DFT results

Q: What does HSE06 give for the (110) surface of Y-Pt-Ga compound YPtGa4 [#63] (d_slab = 12.2 Å)?
A: The computed Eg is 0.00 eV.

Task: estimate the TASK result for Bi substituting for Cr in 2H-CrS2 [P63/mmc] (1 in 8) (remark: doubtful: the moment doesn't fit the electron count, so bands are partly filled on this k-mesh).
Answer: cell spin magnetic moment 14.16 Bohr magnetons and highest spin moment of any atom 2.842 Bohr magnetons

Q: What does MACE-MPA-0 (machine-learned potential) give for SrCoSeO6 [P312]?
A: The wavenumber of the lowest-lying optical phonon at the Brillouin zone centre (negative if imaginary) is 110.4 cm-1.

Q: What does r²SCAN give for MgTiAuAg [F-43m]?
A: The computed Eg is 0.00 eV.

Task: estimate the r²SCAN result for Ba8Sb5Te [#82].
Answer: D(E) averaged from about 0.4 eV below to about 0.4 eV above EF 0.755 states/eV per atom

Q: What does r²SCAN+D3(BJ)-ATM give for a neutral magnesium monovacancy (V_Mg) (site 2 of 2) in magnesium cadmium mercury telluride (Mg2Cd3HgTe6) [#156] (36-atom cell, chemical potentials of the pure elements)?
A: The defect formation energy is 4.15 eV.

Q: What does r²SCAN give for a zinc substitutional on tin (Zn_Sn) in Ba-Au-Sn compound Ba2Au7Sn [#115] (1/4 substitution)?
A: The cell parameter a is 4.611 Å, the cell parameter along the c axis is 11.62 Å, the mean dopant–neighbour distance over the 8 closest atoms is 2.950 Å and the relative change in volume per atom is -0.591 %.

Task: estimate the GGA-PBEsol result for a rhodium substitutional on silicon (Rh_Si) in D03 Mn3Si (25% Rh doping).
Answer: D(E) averaged from about 0.4 eV below to about 0.4 eV above EF 1.180 states/eV per atom, spin polarisation of the electronic states near the Fermi level 41.24 %, cell spin magnetic moment 3.907 Bohr magnetons and highest spin moment of any atom 2.042 Bohr magnetons

Q: What does MACE-MPA-0 (machine-learned potential) give for a neutral bismuth monovacancy (V_Bi) in Bi2IO4Yb [#123] (32-atom cell, chemical potentials of the pure elements)?
A: The defect formation energy is 6.67 eV.

Task: estimate the SOGGA11 result for a neutral tin-on-silicon antisite defect (Sn_Si) (site 2 of 9) in tin silicide (Sn7Si9) [#8] (simulation box of 48 atoms).
Answer: computed highest occupied to lowest unoccupied eigenvalue gap 0.000 eV

Q: What does LDA give for the Zr-Ni-Ga compound Zr4NiGa [#124]?
A: The heat of formation is -0.41 eV/atom.

Task: estimate the r²SCAN result for a neutral Ti-on-Ge antisite in Ti3Ta2Ge3 [P63/mcm] (32-atom cell, from the pure elements).
Answer: defect formation energy 2.27 eV

Q: What does HSE06 give for molybdenum gallium selenide (Mo4GaSe8) [#119]?
A: The highest spin moment of any atom is 0.249 Bohr magnetons.

Q: What does PBEsol+SOC give for the (100) surface of LaRuFeP2 [I-4m2] (3.9 Å film)?
A: The magnetization M is 0.38 Bohr magnetons per atom.

Q: What does HSE06+D3 give for indium aluminum selenide (InAl2Se3) [#12]?
A: The atomic volume is 27.2 Å³ per atom.

Q: What does r²SCAN+rVV10 give for thallium iron sulfide (TlFeS2) [#12] (remark: not the ground state; doubtful)?
A: The D(E) averaged from about 0.2 eV below to about 0.2 eV above EF is 0.623 states/eV per atom.